Rb3NaRu2O8 in P-3m1 by PBEsol+DMFT => maximum PM-phase persistent d-shell moment 1.296 μ_B, maximum instantaneous local moment of a d shell 1.968 μ_B
Ta3VS10 in Pm, #6 by HSE06+D3 => computed E_gap 1.60 eV